hexamethyldisiloxane adsorbed on α-cristobalite SiO2(101) with 4.9 single silanols per nm², non-dissociative adsorption, θ = 0.61 nm⁻² by rev-vdW-DF2//r2SCAN+rVV10 (remark: the same calculation in r2SCAN+rVV10 missed its lab check) → adsorption energy (negative if bound) -0.77 eV
acetone adsorbed on bare β-Mo2N(001), non-dissociative adsorption, θ = 0.69 nm⁻² by r2SCAN+rVV10 (remark: this method missed its lab check; the surface is metastable, as it has a lower form) → adsorption energy (negative if bound) -1.86 eV
aniline adsorbed on β-Si3N4(0001) with 6.0 NH2 and 6.0 NH per nm², non-dissociative adsorption, θ = 0.67 nm⁻² by CCSD(T)-corrected RPA+rSE//r2SCAN+rVV10 (remark: not checked against measurements) → adsorption energy (negative if bound) -0.56 eV
SiMe3(OMe) adsorbed on Si(100)-(2×1), with one H on each dimer atom, non-dissociative adsorption, θ = 0.85 nm⁻² by ωB97M-V//r2SCAN+rVV10 (remark: not checked against measurements) → adsorption energy (negative if bound) -0.43 eV
SiH3(NiPr2) on a free-standing MoS2 monolayer, non-dissociative adsorption, θ = 0.72 nm⁻² by ωB97M-V//r2SCAN+rVV10 (remark: not checked against measurements) → adsorption energy (negative if bound) -0.66 eV
H2O/Si0.5Ge0.5(100)-p(2×2), bare surface, buckled dimers, non-dissociative adsorption, θ = 0.82 nm⁻² by RPA+rSE@PBEsol//r2SCAN+rVV10 (remark: this method missed its lab check; one random arrangement of the alloy) → adsorption energy (negative if bound) -0.84 eV
SiO adsorbed on Si-terminated CoSi2(111) by RPBE//rev-vdW-DF2 (remark: the same calculation in rev-vdW-DF2 missed its lab check) → adsorption energy (negative if bound) -1.92 eV, formation energy (against H2O(g), SiH4(g) and H2(g)) -0.57 eV
H2O adsorbed on bare TiC(100), coverage 0.82 per nm², intact by vdW-DF2 (remark: the same calculation in r2SCAN+rVV10 missed its lab check) → adsorption energy (negative if bound) -0.54 eV
Mo(CO)6 adsorbed on Co(0001), with a full layer of H in fcc hollows, coverage 1.19 per nm², intact by vdW-DF2 (remark: not checked against measurements) → adsorption energy (negative if bound) -0.39 eV
Al(CH3)3 adsorbed on the (110) facet of Al3Ta with Al as the terminating layer by rev-vdW-DF2 (remark: this method missed its lab check; some starts fell apart, so it may be short-lived) → adsorption energy (negative if bound) -1.18 eV, formation energy (against Al(s), CH4(g) and H2(g)) 0.83 eV
ZnEt2 adsorbed on a free monolayer of WS2, coverage 0.72 per nm², intact by ωB97M-V//r2SCAN+rVV10 (remark: not checked against measurements) → adsorption energy (negative if bound) -0.60 eV
Ru(cymene)(chd) adsorbed on Ru(0001) precovered with 3.8 NH per nm², 1.59 nm² cell, chd: 1,3-cyclohexadiene, cymene: p-cymene by optB88-vdW//rev-vdW-DF2 (remark: the same calculation in rev-vdW-DF2 missed its lab check on clean surfaces) → adsorption energy (negative if bound) -1.34 eV
TiF4 adsorbed on Si-terminated C54-TiSi2(111) precovered with 8.8 Si per nm², 1.36 nm² cell by optB88-vdW//rev-vdW-DF2 (remark: the same calculation in rev-vdW-DF2 missed its lab check on clean surfaces) → adsorption energy (negative if bound) -0.36 eV, change in adsorption energy from the clean surface (positive if weaker) -0.05 eV
CH2CHCHCH2 adsorbed on N/Ti-terminated TiN(100) by RPBE//rev-vdW-DF2 (remark: the same calculation in rev-vdW-DF2 missed its lab check) → adsorption energy (negative if bound) -0.06 eV, formation energy (against CH4(g) and H2(g)) 5.01 eV
MoCl5 on the (111) surface of molybdenum by r2SCAN+rVV10//rev-vdW-DF2 (remark: the same calculation in rev-vdW-DF2 missed its lab check; some starts fell apart, so it may be short-lived) → adsorption energy (negative if bound) -7.53 eV, formation energy (against Mo(s), HCl(g) and H2(g)) -8.30 eV
NH3 adsorbed on fluorinated β-Ga2O3(010) with 2.9 terminal and 8.7 bridging F per nm², non-dissociative adsorption, θ = 0.73 nm⁻² by rev-vdW-DF2//r2SCAN+rVV10 (remark: not checked against measurements; the surface is metastable, as it has a lower form; a bond of the surface opens) → adsorption energy (negative if bound) -1.99 eV
As(OEt)3 adsorbed on hydroxylated α-Al2O3(0001), with 15.3 bridging OH per nm², non-dissociative adsorption, θ = 0.73 nm⁻² by ωB97M-V//r2SCAN+rVV10 (remark: not checked against measurements) → adsorption energy (negative if bound) -1.17 eV
cyclo-C(CHCH3)CHCHCHCH adsorbed on Rh(111) by r2SCAN+rVV10//rev-vdW-DF2 (remark: the same calculation in rev-vdW-DF2 missed its lab check; the slab's lower magnetic state isn't used) → adsorption energy (negative if bound) -4.16 eV, formation energy (against CH4(g) and H2(g)) 5.18 eV
SiFI3 adsorbed on Si-terminated NiSi2(111) by rev-vdW-DF2 (remark: this method missed its lab check) → adsorption energy (negative if bound) -0.67 eV, formation energy (against HF(g), SiH4(g), HI(g) and H2(g)) -3.84 eV
atomic Br adsorbed on Si-terminated ZrSi2(021) (axes c < a < b) by r2SCAN+rVV10//rev-vdW-DF2 (remark: the same calculation in rev-vdW-DF2 missed its lab check) → adsorption energy (negative if bound) -3.60 eV, formation energy (against HBr(g) and H2(g)) -1.91 eV
adsorbed AlCl3 on the aluminum-terminated (001) surface of θ-phase CuAl2 precovered by 21.9 copper atoms per square nanometer, simulation cell of 1.46 nm² in the surface plane by RPBE//rev-vdW-DF2 (remark: the same calculation in rev-vdW-DF2 missed its lab check on clean surfaces; the surface itself rearranges; the layer rearranges into a lower form than its reference; an adsorbed state may be short-lived; the layer has a lower arrangement that the search missed; the layer is metastable) → adsorption energy (negative if bound) -1.52 eV, change in adsorption energy from the clean surface (positive if weaker) -0.39 eV
HCl on amorphous Si2N2O with NH2, OH and NH surface densities of 1.7, 3.4 and 3.4 nm⁻², non-dissociative adsorption, θ = 0.85 nm⁻² by r2SCAN+rVV10 (remark: not checked against measurements; one small patch, and a learned potential made the glass; the surface is metastable, as it has a lower form; at best metastable, as a reacted form is lower in r2SCAN+rVV10) → adsorption energy (negative if bound) -0.59 eV
SiH3(NMe2) adsorbed on bare AlN(10-10), non-dissociative adsorption, θ = 1.08 nm⁻² by RPBE-D3//r2SCAN+rVV10 (remark: not checked against measurements; at best metastable, as a reacted form is lower in r2SCAN+rVV10) → adsorption energy (negative if bound) -2.00 eV
H2 adsorbed on the Al/Rh-terminated RhAl(110) surface by r2SCAN+rVV10//rev-vdW-DF2 (remark: the same calculation in rev-vdW-DF2 missed its lab check) → adsorption energy (negative if bound) -0.71 eV